DFT results

TlCl [Fm-3m], (001) surface, 9.5 Å film / LAK / ionization energy: 5.92 eV
As1 La8 Si5 [I$\bar{4}$], neutral V$_{\mathrm{Si}}$ (site 1 of 2), 28-site supercell, all Δμ = 0 relative to the elemental phases / DFT-PBEsol / defect formation energy: 1.95 eV
O1 Sb2 Sr4(100) surface [I4mm], 9.9 Å thick / AM05 / calculated energy band gap: 0.85 eV
Ga2 Ru2 Sc1(100) surface [P4/mbm], 10.6 Å thick / hybrid DFT (HSE06) / calculated energy band gap: 0.00 eV
As3 Ge1 Ir4 La2 [P$\bar{4}$m2], Ga$_{\mathrm{Ge}}$, on 1 of 4 sublattice sites / vdW-DF-C09 (remark: doubtful: it includes the strain energy of another functional's geometry) / ΔE$_{sub}$: 0.09 eV
cubic perovskite SrSiO$_3$, Na$_{\mathrm{Sr}}$, on 1 of 8 sublattice sites / DFT-PBEsol / ΔE$_{sub}$: 4.14 eV
LaRuIrB2 [I-4m2] / PBEsol+DMFT / largest persistent d-electron local moment in the paramagnet: 0.033 Bohr magnetons / largest instantaneous d-shell moment m$_{inst}$: 1.481 Bohr magnetons
Nb1 Ni1 P2(11$\bar{2}$0) surface [P6$_3$/mmc], 8.4 Å thick / HSE12 / density of states within about 0.2 eV of the Fermi energy: 0.241 states/eV per atom
Al1 Co1 Nb1(010) surface [Pnma], 5.8 Å thick / HSEsol / calculated energy band gap: 0.00 eV
O12 Y4 Zr3 [P$\bar{1}$], P$_{\mathrm{O}}$ (site 1 of 6), on 1 of 24 sublattice sites / hybrid DFT (HSE06) / unit-cell parameter a: 6.264 Å / length of lattice vector b: 6.486 Å / c lattice constant: 6.576 Å / relative change in volume per atom: 2.414 %
Pd7 Ta1 [C2/m], Au$_{\mathrm{Pd}}$ (next to 8 Pd and 4 Ta), on 1 of 28 sublattice sites / r2SCAN+D3(BJ)-ATM+SOC (remark: doubtful: it includes the strain energy of another functional's geometry) / ΔE$_{sub}$: 0.56 eV
MoVS3Te [P3m1] / rVV10 / C13: 13.36 GPa / C33: 58.68 GPa / C44: 10.84 GPa / largest atomic spin magnetic moment: 0.797 Bohr magnetons / Poisson's ratio (Voigt–Reuss–Hill average): 0.267
Sc2Ga3AlN6 [C2/m] / DFT-PBEsol / m$_h$* (harmonic average over directions): 1.041 m0 / polycrystalline shear modulus in the Voigt-Reuss-Hill approximation: 132.6 GPa / Hill-averaged Young's modulus: 331.8 GPa / Poisson's ratio (Voigt–Reuss–Hill average): 0.251 / longitudinal sound velocity v$_l$ (polycrystalline): 8.314 km/s
Co1 Mo3 [Pm$\bar{3}$n], Mn$_{\mathrm{Co}}$, on 1 of 8 sublattice sites / DFT-PBEsol / density of states within about 0.4 eV of the Fermi energy: 1.105 states/eV per atom / spin polarization near the Fermi level: -8.60 % / total magnetic moment per cell: 10.25 Bohr magnetons / largest atomic spin magnetic moment: 1.641 Bohr magnetons
hexagonal perovskite Ba$_5$Ta$_4$O$_{15}$, As$_{\mathrm{O}}$ (site 3 of 3), on 1 of 15 sublattice sites / hybrid DFT (HSE06) (remark: doubtful) / total magnetic moment per cell: 0.000 Bohr magnetons / largest atomic spin magnetic moment: 0.000 Bohr magnetons
Sc2S3 [R-3c], In substituting for Sc, 1 in 16 / hybrid DFT (HSE06) / unit-cell parameter a: 6.464 Å / c lattice constant: 17.56 Å / average distance from the impurity site to the 6 nearest atoms: 2.630 Å / relative change in volume per atom: 0.315 %
Pt3 S4 Se4 V1, In$_{\mathrm{Pt}}$ (next to 3 S and 3 Se) in a sheet, on 1 of 9 sublattice sites / r2SCAN+rVV10 / total magnetic moment per cell: 2 Bohr magnetons / largest atomic spin magnetic moment: 1.085 Bohr magnetons
ZnTe [F-43m], Rh substituting for Zn, 1 in 16 / HSE03 / calculated highest occupied to lowest unoccupied eigenvalue gap: 0.984 eV / total magnetic moment per cell: 3 Bohr magnetons / largest atomic spin magnetic moment: 1.551 Bohr magnetons
Co1 Pd1 Si1(100) surface [P4/nmm], 14.0 Å thick / DFT-PBEsol / magnetic moment per atom: 0.12 μB per atom
Mo2Ir3Co3 [Amm2] / DFT-PBEsol / magnetic moment per atom: 0.20 μB per atom
Hf2 S1 [P$\bar{3}$m1], W$_{\mathrm{Hf}}$, on 1 of 18 sublattice sites / TM / density of states within about 0.4 eV of the Fermi energy: 0.417 states/eV per atom
Co3 Ge4 Pt1 [Pm] / DFT (r2SCAN) / ρ: 10.00 g/cm³ / ⟨d$_{NN}$⟩: 2.355 Å / unit-cell parameter a: 5.341 Å / length of lattice vector b: 3.370 Å / c lattice constant: 6.110 Å / β (conventional cell): 90.41 degrees
Cu1 Ni1 Si1 Sr1 [P$\bar{6}$m2], Au$_{\mathrm{Cu}}$, on 1 of 8 sublattice sites / DFT (r2SCAN) / unit-cell parameter a: 4.083 Å / c lattice constant: 10.59 Å / average distance from the impurity site to the 6 nearest atoms: 2.551 Å / relative change in volume per atom: 1.242 %
Ge1 O7 Sc2 Si1 [P2$_1$] / SevenNet-0 (machine-learned potential) / highest phonon frequency at q = 0 for the cell used in the calculation: 1098 1/cm / mixing enthalpy with respect to P21/c Sc$_2$Si$_2$O$_7$ and P21/c Sc$_2$Ge$_2$O$_7$: 5.241 meV/atom
Ag3 La1 Sb2(10$\bar{1}$0) surface [P$\bar{3}$m1], 12.0 Å thick / DFT-PBEsol / surface energy γ: 0.91 J/m²
Br2 Cs1 O1 Rb3 [Immm] / PBE0-1/3 (remark: doubtful: it includes the strain energy of another functional's geometry) / mixing enthalpy with respect to I4/mmm Rb$_4$OBr$_2$ and I4/mmm Cs$_4$OBr$_2$: 19.76 meV/atom
ordered PtSe$_{1.6}$Te$_{0.4}$ [P$\bar{3}$m1], neutral Se$_{\mathrm{Pt}}$ (site 1 of 3), 45 atoms per supercell / r2SCAN+D3(BJ) / average nearest-neighbor outward relaxation at the defect site: 0.141 Å / greatest distance moved by any host atom: 0.203 Å
FePt2Ni8, (100) film, about 12 Å thick (on the ordered crystal's own axes), with Co for the outermost Pt / hybrid DFT (HSE06) / work function φ: 3.98 eV
Ca2 H1 N1(11$\bar{2}$0) surface [R$\bar{3}$m], 3.5 Å thick / r2SCAN+rVV10 / CBM depth below vacuum: 1.13 eV
Rh2PtIn [I4/mmm], Cd substituting for In, 1 in 8 / r2SCAN+rVV10+SOC (remark: doubtful: it includes the strain energy of another functional's geometry) / ΔE$_{sub}$: 0.84 eV
Cl4 Cs2 Mn1 [C2/m] / hybrid DFT (HSE06) / calculated widest band gap in the vicinity of the Fermi level: 5.419 eV / calculated highest occupied to lowest unoccupied eigenvalue gap: 5.419 eV / largest atomic spin magnetic moment: 4.516 Bohr magnetons [experiment: Cl4 Cs2 Mn1 (α (low-temperature, K2NiF4 type), I4/mmm): ordered moment = 4.9 μB (for Mn, 4.2 K, neutron diffraction)]
Ni5 Sc4 Sr1(110) surface [P4/mmm], 9.0 Å thick / DFT-PBEsol / surface energy γ: 1.18 J/m²